Q: What does SevenNet-l3i5 (machine-learned potential) give for a neutral Pd monovacancy (V(Pd)) (site 3 of 5) in tetragonal intermetallic ZrPd₁₄Sn (P4/mmm) (32-atom host supercell, chemical potentials taken from the elemental phases)?
A: The energy of formation is 1.36 eV.

Q: What does DFT-PBEsol give for a neutral Mo monovacancy (V(Mo)) in orthorhombic intermetallic W₂Mo (Cmmm) (supercell of 24 atoms, under tungsten-rich conditions)?
A: The energy of formation is 3.59 eV.

Task: estimate the TM result for a neutral La monovacancy (V(La)) (next to 2 Bi, 1 Co, 4 La and 3 Sn) in monoclinic intermetallic La₄CoSnBi (P2₁/m) (28-atom host supercell, chemical potentials taken from the elemental phases) (remark: doubtful: it includes the strain energy of another functional's geometry).
Answer: energy of formation 3.37 eV

Task: estimate the DFT-PBEsol result for a neutral Cs monovacancy (V(Cs)) (6-fold site) in orthorhombic cesium silver copper oxide (Cs₂AgCuO₄) (Amm2) (32-atom host supercell, chemical potentials taken from the elemental phases).
Answer: energy of formation 3.78 eV